DFT results

r2SCAN+rVV10 run on a free-standing (112) film of 8 cation layers cut from tetragonal (P42/nmc) Hf0.5Zr0.5O2, indexed on a 3.6 × 3.6 × 5.2 Å cell, Hf and Zr in alternate planes, with 3 HCl taken up on each face per 37 Å² cell (remark: not checked against measurements; it may have no barrier to the lower form; only metastable) finished: distance between cation planes 1 and 2, counting inward from the surface (average of top and bottom faces) = 1.788 Å, distance between cation planes 2 and 3, counting inward from the surface (average of top and bottom faces) = 1.779 Å, distance between cation planes 3 and 4, counting inward from the surface (average of top and bottom faces) = 1.848 Å, distance between cation planes 4 and 5, counting inward from the surface (average of top and bottom faces) = 1.765 Å
r2SCAN+rVV10 run on free-standing (-111) slab of monoclinic (P21/c) HfO2 with 5 cation layers, 1 O removed per 44 Å² of each surface, with 2 Cl added in place of each (remark: not checked against measurements) finished: distance between cation planes 1 and 2, counting inward from the surface (average of top and bottom faces) = 3.116 Å, distance between cation planes 2 and 3, counting inward from the surface (average of top and bottom faces) = 3.141 Å
r2SCAN+rVV10 run on Pca2_1 ZrO2 (011) slab in vacuum (8 cation layers), polar axis ∥ c, biaxial strain ε = -1.5%, 1 × (OH⁻ on the +P face, H⁺ on the −P face) added per 37 Å² surface cell (remark: not checked against measurements) finished: vertical distance from cation layer 1 to cation layer 2, counted from the surface with positive bound charge = 1.424 Å, vertical distance from cation layer 2 to cation layer 3, counted from the surface with positive bound charge = 2.005 Å, vertical distance from cation layer 3 to cation layer 4, counted from the surface with positive bound charge = 1.766 Å, vertical distance from cation layer 4 to cation layer 5, counted from the surface with positive bound charge = 1.859 Å, vertical distance from cation layer 5 to cation layer 6, counted from the surface with positive bound charge = 1.784 Å, vertical distance from cation layer 6 to cation layer 7, counted from the surface with positive bound charge = 1.893 Å